[WC] MoReS2Te2 (space group Imm2, no. 44), +2.4% biaxial (001) strain at constant perpendicular cell length: computed band gap = 0.00 eV
[LDA] AuAlTeSe (space group P4/nmm, no. 129), (001)-plane biaxial strain: -1%: computed band gap = 0.00 eV